According to LAK on r²SCAN geometries, an O atom (bonded to 2 Ga and 1 Zn; 3.02 Å from the defect) at an O vacancy (charge 0; the missing O was bonded to 2 In and 1 Ga; nearest metals Ga at 1.6 Å, In at 1.8 Å, In at 2.4 Å, Ga at 3.4 Å and In at 3.6 Å) in low-density amorphous InGaZnO$_4$ (4.75 g/cm³) (remark: such values missed their lab check; a learned potential made the glass) has a quadrupole coupling C_Q of ¹⁷O of 4.72 MHz.